Calculated properties

We ran Boltzmann equation in r2SCAN+U on spinel nickel orthogermanate (remark: without scattering by spins) and found that its ratio of maximum to minimum directional lattice thermal conductivity at 300 K from the Boltzmann transport equation with r2SCAN+U is 1.00, its r2SCAN+U BTE phonon thermal conductivity κph in the direction of poorest heat conduction at 300 K is 37.18 W/mK and its directionally averaged κL at 300 K (BTE, r2SCAN+U) is 37.18 W/mK.